Simulation summary

Q: What does r2SCAN give for Y3O4Br (Cmcm, no. 63)?
A: The pressure coefficient of the band gap dE_g/dP is 28.7 meV/GPa, the calculated change in band gap per unit volumetric strain is -3.21 eV, the calculated dE_g^dir/d ln V is -3.21 eV and the inverse volume compressibility is 112 GPa.

Task: estimate the r²SCAN+rVV10 result for rhombohedral Ge4Sb2Te7.
Answer: pressure coefficient of the band gap dE_g/dP -176 meV/GPa, calculated change in band gap per unit volumetric strain 6.85 eV, calculated dE_g^dir/d ln V 6.85 eV and inverse volume compressibility 38.9 GPa

Task: estimate the r2SCAN result for K4Nb8SiO18(PO4)4 (P-4m2).
Answer: pressure coefficient of the band gap dE_g/dP 58.6 meV/GPa, calculated change in band gap per unit volumetric strain -5.16 eV, calculated dE_g^dir/d ln V -5.16 eV and inverse volume compressibility 88.1 GPa

Task: estimate the r2SCAN result for CaP (P-62m, no. 189).
Answer: pressure coefficient of the band gap dE_g/dP -4.3 meV/GPa, calculated change in band gap per unit volumetric strain 0.24 eV, calculated dE_g^dir/d ln V 0.54 eV and inverse volume compressibility 56.6 GPa

Q: What does r2SCAN give for LaCu4In (F-43m, no. 216)?
A: The pressure coefficient of the band gap dE_g/dP is -11.6 meV/GPa, the calculated change in band gap per unit volumetric strain is 1.16 eV, the calculated dE_g^dir/d ln V is -0.96 eV and the inverse volume compressibility is 100 GPa.

Q: What does r2SCAN give for α-GaPO4?
A: The pressure coefficient of the band gap dE_g/dP is 60.0 meV/GPa, the calculated change in band gap per unit volumetric strain is -2.45 eV, the calculated dE_g^dir/d ln V is -1.82 eV and the inverse volume compressibility is 40.8 GPa.

Q: What does r²SCAN+rVV10 give for In5Se5Cl (P2_1/m, no. 11)?
A: The pressure coefficient of the band gap dE_g/dP is -134 meV/GPa, the calculated change in band gap per unit volumetric strain is 4.79 eV, the calculated dE_g^dir/d ln V is 5.21 eV and the inverse volume compressibility is 35.9 GPa.

Task: estimate the r²SCAN+rVV10 result for As2Se2S (C2/m, no. 12).
Answer: pressure coefficient of the band gap dE_g/dP 1.0 meV/GPa, calculated change in band gap per unit volumetric strain -0.02 eV, calculated dE_g^dir/d ln V 1.20 eV and inverse volume compressibility 20.0 GPa